Task: estimate the B2GP-PLYP-D3(BJ)//ωB97X-D3(BJ) result for the gas-phase ion-pair formation e⁻ + HfH3(SH) → HfH2(SH)⁺ + H⁻ + e⁻ (remark: not checked against measurements).
Answer: thermochemical threshold at 0 K 9.88 eV

Task: estimate the r2SCAN-D4//ωB97X-D3(BJ) result for ion-pair production in the gas phase (e + WCl5(NCO) → WCl4(NCO)⁺ + Cl⁻ + e) (remark: not checked against measurements).
Answer: thermochemical threshold at 0 K 7.07 eV

Task: estimate the B2GP-PLYP-D3(BJ)//ωB97X-D3(BJ) result for the gas-phase dissociative ionization e⁻ + InMe(nBu) → In(nBu)⁺ + CH3 + 2 e⁻ (remark: not checked against measurements).
Answer: thermochemical threshold at 0 K 7.82 eV

Task: estimate the CCSD(T)//ωB97X-D3(BJ) result for the gas-phase dissociative ionization e⁻ + AlMe2(SiH3) → AlMe(SiH3) + CH3⁺ + 2 e⁻ (remark: not checked against measurements).
Answer: thermochemical threshold at 0 K 13.26 eV

Task: estimate the r2SCAN-D4//ωB97X-D3(BJ) result for the gas-phase dissociative electron attachment e⁻ + Ta(NMe2)4 → Ta(NMe2)3 + NMe2⁻ (remark: not checked against measurements).
Answer: thermochemical threshold at 0 K 3.05 eV

Q: What does B2GP-PLYP-D3(BJ)//ωB97X-D3(BJ) give for the dissociative (e,2e) reaction of gas-phase SiBrI2 leading to neutral SiBrI and the I⁺ ion (remark: not checked against measurements)?
A: The thermochemical threshold at 0 K is 11.84 eV.

Task: estimate the B2GP-PLYP-D3(BJ)//ωB97X-D3(BJ) result for the formation of the loosely bound complex CF2BrCF2⁻ and a free F atom by DEA to C2F5Br in the gas phase (parent molecule: bromopentafluoroethane) (remark: not checked against measurements).
Answer: thermochemical threshold at 0 K 2.38 eV

Q: What does r2SCAN-D4//ωB97X-D3(BJ) give for ion-pair production in the gas phase (e + RuCl(CO) → Ru(CO)⁺ + Cl⁻ + e) (remark: not checked against measurements; a ground state's spin is unsure)?
A: The thermochemical threshold at 0 K is 7.84 eV.

Q: What does ωB97M-V//ωB97X-D3(BJ) give for the gas-phase ion-pair formation e⁻ + ReO3Me → ReO2Me⁺ + O⁻ + e⁻ (remark: not checked against measurements)?
A: The thermochemical threshold at 0 K is 13.95 eV.

Task: estimate the r2SCAN-D4//ωB97X-D3(BJ) result for the gas-phase dissociative electron attachment e⁻ + InCl2(dmae) → InCl(dmae)⁻ + Cl (dmae: 2-dimethylaminoethoxo) (remark: not checked against measurements).
Answer: thermochemical threshold at 0 K 1.68 eV

Task: estimate the B2GP-PLYP-D3(BJ)//ωB97X-D3(BJ) result for the gas-phase dissociative ionization e⁻ + IrMeCl2 → IrCl2⁺ + CH3 + 2 e⁻ (remark: not checked against measurements).
Answer: thermochemical threshold at 0 K 12.27 eV

Task: estimate the r2SCAN-D4//ωB97X-D3(BJ) result for the gas-phase dissociative ionization e⁻ + Mo(CO)5(PMe3) → Mo(CO)4(PMe3) + CO⁺ + 2 e⁻ (remark: not checked against measurements).
Answer: thermochemical threshold at 0 K 15.65 eV

Q: What does r2SCAN-D4//ωB97X-D3(BJ) give for the gas-phase dissociative ionization e⁻ + RhCl2(OH) → RhCl(OH)⁺ + Cl + 2 e⁻ (remark: not checked against measurements; a ground state's spin is unsure)?
A: The thermochemical threshold at 0 K is 12.08 eV.

Q: What does B2GP-PLYP-D3(BJ)//ωB97X-D3(BJ) give for the formation of the loosely bound complex AlCl(OH2)⁻ and a free Cl atom by DEA to AlCl2(OH2) in the gas phase (remark: not checked against measurements)?
A: The thermochemical threshold at 0 K is 3.30 eV.

Q: What does PBE0-D3(BJ)//ωB97X-D3(BJ) give for the gas-phase dissociative ionization e⁻ + ZrCl(NH2)3 → Zr(NH2)3⁺ + Cl + 2 e⁻ (remark: not checked against measurements)?
A: The thermochemical threshold at 0 K is 10.89 eV.

Task: estimate the ωB97M-V//ωB97X-D3(BJ) result for the gas-phase dissociative ionization e⁻ + Mo(CO)(CNMe) → Mo(CNMe) + CO⁺ + 2 e⁻ (CNMe: methyl isocyanide) (remark: not checked against measurements; a ground state's spin is unsure).
Answer: thermochemical threshold at 0 K 15.58 eV

Q: What does PBE0-D3(BJ)//ωB97X-D3(BJ) give for the gas-phase dissociative electron attachment e⁻ + BEtCl2 → BEtCl + Cl⁻ (remark: not checked against measurements)?
A: The thermochemical threshold at 0 K is 1.63 eV.

Q: What does r2SCAN-D4//ωB97X-D3(BJ) give for the gas-phase dissociative ionization e⁻ + GeH3(iBu) → GeH3⁺ + iBu + 2 e⁻ (remark: not checked against measurements)?
A: The thermochemical threshold at 0 K is 11.08 eV.

Task: estimate the ωB97M-V//ωB97X-D3(BJ) result for the gas-phase dissociative electron attachment e⁻ + FeBr(CO)2 → Fe(CO)2 + Br⁻ (remark: not checked against measurements; the double hybrid and the other functionals disagree; a ground state's spin is unsure).
Answer: thermochemical threshold at 0 K 0.43 eV

Task: estimate the PBE0-D3(BJ)//ωB97X-D3(BJ) result for the gas-phase dissociative ionization e⁻ + RhMeCl2 → RhCl2 + CH3⁺ + 2 e⁻ (remark: not checked against measurements; a ground state's spin is unsure).
Answer: thermochemical threshold at 0 K 11.93 eV

Task: estimate the PBE0-D3(BJ)//ωB97X-D3(BJ) result for the gas-phase dissociative ionization e⁻ + InMe(O2CH) → In(O2CH) + CH3⁺ + 2 e⁻ (remark: not checked against measurements).
Answer: thermochemical threshold at 0 K 10.73 eV

Q: What does B2GP-PLYP-D3(BJ)//ωB97X-D3(BJ) give for the gas-phase electron-impact dissociative ionization e + WF4(OH) → WF3(OH)⁺ + F + 2e (remark: not checked against measurements)?
A: The thermochemical threshold at 0 K is 13.08 eV.

Task: estimate the CCSD(T)//ωB97X-D3(BJ) result for the gas-phase dissociative ionization e⁻ + InMe(OH)2 → In(OH)2 + CH3⁺ + 2 e⁻ (remark: not checked against measurements).
Answer: thermochemical threshold at 0 K 12.50 eV

Task: estimate the PBE0-D3(BJ)//ωB97X-D3(BJ) result for ion-pair production in the gas phase (e + HfClBr2 → HfClBr⁺ + Br⁻ + e) (remark: not checked against measurements).
Answer: thermochemical threshold at 0 K 8.65 eV

Task: estimate the CCSD(T)//ωB97X-D3(BJ) result for the gas-phase dissociative electron attachment e⁻ + SiMe(NMe2)2 → SiMe(NMe2) + NMe2⁻ (remark: not checked against measurements).
Answer: thermochemical threshold at 0 K 1.71 eV

Q: What does ωB97M-V//ωB97X-D3(BJ) give for the electron-attachment-induced cleavage of vapor-phase MoOI2 into neutral MoOI and the atomic iodine anion (remark: not checked against measurements)?
A: The thermochemical threshold at 0 K is 0.10 eV.

Task: estimate the PBE0-D3(BJ)//ωB97X-D3(BJ) result for the dissociative (e,2e) reaction of gas-phase CHFClI leading to neutral CFClI and the H⁺ ion.
Answer: thermochemical threshold at 0 K 17.51 eV

Q: What does PBE0-D3(BJ)//ωB97X-D3(BJ) give for the dissociative (e,2e) ionization of gas-phase AuCl(PF3) to PF3⁺ and neutral AuCl (remark: not checked against measurements)?
A: The thermochemical threshold at 0 K is 13.58 eV.

Task: estimate the r2SCAN-D4//ωB97X-D3(BJ) result for the gas-phase ion-pair formation e⁻ + NbOF3 → NbF3⁺ + O⁻ + e⁻ (remark: not checked against measurements).
Answer: thermochemical threshold at 0 K 14.62 eV

Q: What does B2GP-PLYP-D3(BJ)//ωB97X-D3(BJ) give for the gas-phase DEA pathway from MoO2(NH2)2 to the fragment anion NH2⁻ and its neutral counterpart MoO2(NH2) (remark: not checked against measurements)?
A: The thermochemical threshold at 0 K is 3.22 eV.

Q: What does B2GP-PLYP-D3(BJ)//ωB97X-D3(BJ) give for the electron-induced fragmentation of a free Pt(OAc)2 molecule into Pt(OAc) + OAc⁺ + 2e⁻ with the ion in a rearranged structure (remark: not checked against measurements)?
A: The thermochemical threshold at 0 K is 12.42 eV.

Q: What does PBE0-D3(BJ)//ωB97X-D3(BJ) give for the dissociative (e,2e) reaction of gas-phase FeO2 leading to neutral FeO and the O⁺ ion (remark: not checked against measurements; a ground state's spin is unsure)?
A: The thermochemical threshold at 0 K is 17.58 eV.